[r2SCAN meta-GGA] LaNi2Ru3 (space group P6/mmm), (11-21) surface: work function Φ = 3.93 eV
[r2SCAN meta-GGA] LiBa2AgTe2F2 (space group Pccm): shear modulus of elasticity = 21 GPa, Young's modulus E = 55 GPa
[HSE06 hybrid DFT] CdZnSn2O6 (space group R3): theoretical minimum vertical gap between the valence and conduction bands = 3.10 eV, theoretical Eg (with SOC) = 3.03 eV
[r2SCAN meta-GGA] Ba2Pd3Ag14(01-11) surface (space group R-3m): surface energy γ = 0.93 J/m2
[DFT (PBEsol)] Hf10SnO21 (space group P-1): density = 9.81 g/cc, energy above the convex hull of competing phases = 28 meV atom⁻¹
[r2SCAN meta-GGA] Li2CeCl6 (space group P42/mnm): net magnetic moment μ = 0.00 μB per atom
[HSEsol] In32Sn7SeS32 (space group R3): theoretical minimum vertical gap between the valence and conduction bands = 0.93 eV, density = 4.93 g/cc
[DD-r²SCANH with spin-orbit coupling] CdSc2SeS3 (space group R-3m): excess of the smallest direct bandgap over the fundamental bandgap at the DD-r2SCANH level = 0.00 eV
[r²SCAN+rVV10] HoErOsB6(311) surface (space group Pbam): work function Φ = 4.06 eV
[r2SCAN meta-GGA] La2ScZrN4 (space group Imma): formation energy = -1.72 eV atom⁻¹
[HSE06 hybrid DFT] TiMoN2 (space group P63/mmc): theoretical energy band gap = 0.00 eV
[the study of adsorption in the RPA (on RPBE's orbitals and structures)] V3Pd2C2(0001) surface (space group R-3m), sites: 2: RPA energy of CO bound to a single surface atom minus that at its lowest-energy other site = -0.11 eV
[r²SCAN+rVV10] BaThSbS (space group R3m): net magnetic moment μ = 0.00 μB per atom
[r2SCAN meta-GGA] TaNbSi (space group Pnma): shear modulus of elasticity = 119 GPa, Young's modulus E = 299 GPa
[r²SCAN+rVV10] Mg29In2Te32 (space group P-42m): formation energy = -0.96 eV atom⁻¹
[OFR2] Pd3PtSb4 (space group P2/m): density = 10.22 g/cc, electronic DOS g(EF) = 0.47 per eV per atom
[r²SCAN+rVV10] Bi7Ir(PO4)8 (space group P1): shear modulus of elasticity = 50 GPa, Young's modulus E = 130 GPa
[r2SCAN meta-GGA] Ca3Ge2S2(10-17) surface (space group R-3m): surface energy γ = 0.59 J/m2
[HSE06 hybrid DFT] NaSi (space group C2/c): theoretical energy band gap = 1.63 eV
[r2SCAN meta-GGA] Ta10NbPd (space group P4/mmm): density = 15.71 g/cc, energy above the convex hull of competing phases = 11 meV atom⁻¹, cohesive energy (E_coh) = 7.57 eV atom⁻¹, electronic DOS g(EF) = 0.92 per eV per atom
[DFT-LDA] anti-CdI2-type Ti2O (space group P-3m1): shear modulus of elasticity = 110 GPa, Young's modulus E = 282 GPa
[r²SCAN+rVV10] Li4Mg2Bi2Se (space group P-3m1): density = 4.53 g/cc, energy above the convex hull of competing phases = 36 meV atom⁻¹, cohesive energy (E_coh) = 2.78 eV atom⁻¹
[r2SCAN meta-GGA] Pb2Re2O7 pyrochlore: cell volume per atom = 13.3 Å³ per atom
[r²SCAN+rVV10] Cu6Al5IrTe12 (space group I-4): bulk elastic modulus = 61 GPa